Computed values

Calculations on Nb$_3$Sb (Pm$\bar{3}$n, cubic) ((110) plane strained biaxially by -1.2%) with DFT (r2SCAN) yield a density ρ of 9.155 g/cm3, a ⟨d$_{NN}$⟩ of 2.700 Å, a shortest Nb–neighbor distance in the first coordination shell of 2.609 Å, a longest Nb–neighbour distance in the first coordination sphere of 3.261 Å and a strain perpendicular to the (110) plane of 1.070 %. Experimentally, unstrained Nb3Sb (β-W, Pm-3n) has a density of 8.83 g/cm³. With DFT (r2SCAN), we obtain for CaVB$_4$ (P6/mmm, hexagonal) a density ρ of 3.856 g/cm3, a ⟨d$_{NN}$⟩ of 2.012 Å, a lattice parameter a of 3.040 Å, a lattice parameter c of 7.225 Å and an average V-site bond length (12 nearest neighbors) of 2.321 Å. Calculations on AlInGa₄PAs₅ (Pmm2) with hybrid DFT (HSE06) yield a density ρ of 4.894 g/cm3, a ⟨d$_{NN}$⟩ of 2.443 Å, a lattice parameter a of 4.045 Å, a unit cell dimension b of 12.12 Å, a lattice parameter c of 5.716 Å and a mean separation ⟨d⟩ between indium and its 4 closest neighbors of 2.574 Å. Calculations on barium disilicide (BaSi$_2$) (P6$_3$/mmc, hexagonal) with DFT (r2SCAN) yield a density ρ of 4.231 g/cm3, a ⟨d$_{NN}$⟩ of 2.721 Å, a lattice parameter a of 4.036 Å, a lattice parameter c of 10.77 Å and an average Ba-site bond length (12 nearest neighbors) of 3.567 Å. When BaSi2 (orthorhombic BaSi2 type, Pnma) is measured, the density is 3.54 g/cm³. Calculations on Zr$_2$CuH$_2$ (I4/mmm, tetragonal) with DFT (r2SCAN) yield a density ρ of 6.596 g/cm3, a ⟨d$_{NN}$⟩ of 2.236 Å, a lattice parameter a of 3.267 Å, a lattice parameter c of 11.70 Å and an average Cu-site bond length (20 nearest neighbors) of 3.123 Å. Calculations on SnNi$_3$Ge$_2$ (P6/mmm, hexagonal) with DFT (r2SCAN) yield a density ρ of 8.241 g/cm3, a ⟨d$_{NN}$⟩ of 2.455 Å, a lattice parameter a of 5.166 Å, a lattice parameter c of 3.837 Å and an average Ni-site bond length (10 nearest neighbors) of 2.522 Å. Calculations on Sc2YN3 (P-3m1) with DFT (r2SCAN) yield a density ρ of 4.883 g/cm3, a ⟨d$_{NN}$⟩ of 2.307 Å, a lattice parameter a of 3.284 Å, a lattice parameter c of 8.042 Å and an average Y-site bond length (6 nearest neighbors) of 2.384 Å. With hybrid DFT (HSE06), we obtain for Cs$_2$KLaF$_6$ (Fm$\bar{3}$m, cubic) a density ρ of 3.952 g/cm3, a ⟨d$_{NN}$⟩ of 2.568 Å, a lattice parameter a of 9.787 Å and an average La-site bond length (6 nearest neighbors) of 2.309 Å. As measured, it has a = 9.65 Å (cubic elpasolite). With DFT (r2SCAN), we obtain for ZnSi (R$\bar{3}$m, rhombohedral) a density ρ of 5.333 g/cm3, a ⟨d$_{NN}$⟩ of 2.635 Å, a lattice parameter a of 2.635 Å, a lattice parameter c of 29.04 Å and an average Si-site bond length (12 nearest neighbors) of 2.734 Å. Calculations on RbKIn2PbSn (Imm2) with DFT (r2SCAN) yield a density ρ of 5.305 g/cm3, a ⟨d$_{NN}$⟩ of 3.256 Å, a lattice parameter a of 6.960 Å, a unit cell dimension b of 6.962 Å, a lattice parameter c of 17.57 Å and a mean separation ⟨d⟩ between rubidium and its 9 closest neighbors of 3.808 Å. Calculations on Y$_2$Mn$_4$SnSi$_3$ (Amm2, orthorhombic) with DFT (r2SCAN) yield a density ρ of 5.848 g/cm3, a ⟨d$_{NN}$⟩ of 2.536 Å, a lattice parameter a of 5.625 Å, a unit cell dimension b of 5.590 Å, a lattice parameter c of 10.85 Å and a mean separation ⟨d⟩ between silicon and its 5 closest neighbors of 2.428 Å. Calculations on AgPt$_2$Ga (I4/mmm, tetragonal) with DFT (r2SCAN) yield a density ρ of 15.37 g/cm3, a ⟨d$_{NN}$⟩ of 2.745 Å, a lattice parameter a of 4.096 Å, a lattice parameter c of 7.313 Å and an average Ag-site bond length (12 nearest neighbors) of 2.795 Å.